Computed values

When an interstitial O atom in wurtzite aluminum nitride (charge -2, C3v symmetry, atom: the defect's O, with 3 Al as neighbours) is calculated with PBEsol at r2SCAN's lattice, the Einstein frequency along the stiffest axis (all other atoms fixed) is 630 cm^-1. We ran RPBE at r2SCAN's lattice on Mg on C's site next to O on C's site in C [Fd-3m] (charge -1, Cs symmetry, atom: the defect's O, with 2 C and 1 Mg as neighbours) and found that its Einstein frequency along the stiffest axis (all other atoms fixed) is 869 cm^-1. We ran DFT (r2SCAN) on the N–vacancy complex (N_O–V_Ga) in monoclinic gallium(III) oxide (charge +4, at a 4-fold site of Ga and a 4-fold site of O, C1 but nearly Cs symmetry, atom: the defect's N, with 3 O as neighbours) and found that its Einstein frequency along the stiffest axis (all other atoms fixed) is 1203 cm^-1, its Einstein-oscillator wavenumber ν̃_E for one atom vibrating along its second-stiffest axis in an otherwise rigid lattice is 1168 cm^-1 and its ν̃_E (softest axis, all other atoms fixed) is 681 cm^-1. When an interstitial C atom in β-silicon nitride (charge +1, C1 symmetry, atom: the defect's C, with 2 N and 1 Si as neighbours) is calculated with DFT (r2SCAN), the Einstein frequency along the stiffest axis (all other atoms fixed) is 1135 cm^-1, the Einstein-oscillator wavenumber ν̃_E for one atom vibrating along its second-stiffest axis in an otherwise rigid lattice is 786 cm^-1 and the ν̃_E (softest axis, all other atoms fixed) is 434 cm^-1. We ran DFT (r2SCAN) on the Al–Si complex (Al_Ga–Si_Ga) in InGaZnO4 (IGZO) [P2/m, #10] (Ga and Zn ordered in rows, charge +1, C1 but nearly Cs symmetry, atom: the defect's Si, with 4 O as neighbours) and found that its Einstein frequency along the stiffest axis (all other atoms fixed) is 661 cm^-1, its Einstein-oscillator wavenumber ν̃_E for one atom vibrating along its second-stiffest axis in an otherwise rigid lattice is 636 cm^-1 and its ν̃_E (softest axis, all other atoms fixed) is 546 cm^-1. We ran DFT (r2SCAN) on C on O's site next to Sc on Hf's site in monoclinic HfO2 [P21/c] (charge +3, at a 3-fold site of O, C1 symmetry, atom: the defect's C, with 2 O, 2 Hf and 1 Sc as neighbours) and found that its Einstein frequency along the stiffest axis (all other atoms fixed) is 1057 cm^-1, its Einstein-oscillator wavenumber ν̃_E for one atom vibrating along its second-stiffest axis in an otherwise rigid lattice is 832 cm^-1 and its ν̃_E (softest axis, all other atoms fixed) is 574 cm^-1. We ran DFT (r2SCAN) on the N–P complex (N_O–P_Si) in α-quartz silica (charge 0, C1 symmetry, atom: the defect's P, with 1 N and 3 O as neighbours) and found that its Einstein frequency along the stiffest axis (all other atoms fixed) is 836 cm^-1, its Einstein-oscillator wavenumber ν̃_E for one atom vibrating along its second-stiffest axis in an otherwise rigid lattice is 681 cm^-1 and its ν̃_E (softest axis, all other atoms fixed) is 652 cm^-1. When N substituting for As in zinc-blende gallium arsenide [F-43m, #216] (charge 0, Td symmetry, atom: the defect's N, with 4 Ga as neighbours) is calculated with DFT (r2SCAN), the Einstein frequency along the stiffest axis (all other atoms fixed) is 437 cm^-1, the Einstein-oscillator wavenumber ν̃_E for one atom vibrating along its second-stiffest axis in an otherwise rigid lattice is 437 cm^-1 and the ν̃_E (softest axis, all other atoms fixed) is 437 cm^-1. When the C–Cl complex (C_Si–Cl_C) in 4H-silicon carbide (4H polytype, charge +1, Cs symmetry, atom: the defect's C, with 3 C as neighbours) is calculated with PBEsol at r2SCAN's lattice, the Einstein frequency along the stiffest axis (all other atoms fixed) is 790 cm^-1. When the C–vacancy complex (C_S–V_S) in 2H-molybdenum disulphide [P63/mmc, #194] (2H polytype, at the measured lattice, charge -2, C3v symmetry, atom: the defect's C, with 3 Mo as neighbours) is calculated with DFT (r2SCAN), the Einstein frequency along the stiffest axis (all other atoms fixed) is 686 cm^-1, the Einstein-oscillator wavenumber ν̃_E for one atom vibrating along its second-stiffest axis in an otherwise rigid lattice is 679 cm^-1 and the ν̃_E (softest axis, all other atoms fixed) is 457 cm^-1. We ran DFT (r2SCAN) on the La–O complex (La_Al–O_i) in sapphire (aluminum oxide) (charge +1, C1 symmetry, atom: the defect's O, with 1 O, 1 Al and 1 La as neighbours) and found that its Einstein frequency along the stiffest axis (all other atoms fixed) is 840 cm^-1, its Einstein-oscillator wavenumber ν̃_E for one atom vibrating along its second-stiffest axis in an otherwise rigid lattice is 596 cm^-1 and its ν̃_E (softest axis, all other atoms fixed) is 355 cm^-1. When the B–Na complex (B_Mg–Na_Mg) in rock-salt magnesium oxide (charge 0, Cs symmetry, atom: the defect's Na, with 6 O and 1 B as neighbours) is calculated with DFT (r2SCAN), the Einstein frequency along the stiffest axis (all other atoms fixed) is 393 cm^-1, the Einstein-oscillator wavenumber ν̃_E for one atom vibrating along its second-stiffest axis in an otherwise rigid lattice is 342 cm^-1 and the ν̃_E (softest axis, all other atoms fixed) is 323 cm^-1. We ran DFT (r2SCAN) on the Al–H complex (Al_Hf–H_i) in ordered Hf0.5Zr0.5O2 [Pc, #7] (polar orthorhombic phase, Hf and Zr in alternate (001) planes, charge 0, C1 symmetry, atom: the defect's H, with 1 O, 1 Zr and 1 Hf as neighbours) and found that its Einstein frequency along the stiffest axis (all other atoms fixed) is 3389 cm^-1, its Einstein-oscillator wavenumber ν̃_E for one atom vibrating along its second-stiffest axis in an otherwise rigid lattice is 1065 cm^-1 and its ν̃_E (softest axis, all other atoms fixed) is 600 cm^-1. When the P–F complex (P_Ge–F_i) in α-germanium (at the measured lattice, charge 0, C3v symmetry, atom: the defect's P, with 4 Ge as neighbours) is calculated with DFT (r2SCAN) (remark: the cell may be too small), the Einstein frequency along the stiffest axis (all other atoms fixed) is 307 cm^-1, the Einstein-oscillator wavenumber ν̃_E for one atom vibrating along its second-stiffest axis in an otherwise rigid lattice is 307 cm^-1 and the ν̃_E (softest axis, all other atoms fixed) is 276 cm^-1. When the Nb–H complex (Nb_Zr–H_i) in monoclinic zirconium dioxide [P21/c, #14] (charge -1, C1 symmetry, atom: the defect's H, with 1 Nb, 3 O and 1 Zr as neighbours) is calculated with DFT (r2SCAN), the Einstein frequency along the stiffest axis (all other atoms fixed) is 1720 cm^-1, the Einstein-oscillator wavenumber ν̃_E for one atom vibrating along its second-stiffest axis in an otherwise rigid lattice is 1199 cm^-1 and the ν̃_E (softest axis, all other atoms fixed) is 904 cm^-1. When N on O's site next to a vacancy of O in Si2N2O [Cmc21] (charge +1, Cs symmetry, atom: the defect's N, with 2 Si as neighbours) is calculated with DFT (r2SCAN) (remark: the structure may be metastable in r2SCAN), the Einstein frequency along the stiffest axis (all other atoms fixed) is 1216 cm^-1, the Einstein-oscillator wavenumber ν̃_E for one atom vibrating along its second-stiffest axis in an otherwise rigid lattice is 438 cm^-1 and the ν̃_E (softest axis, all other atoms fixed) is 295 cm^-1.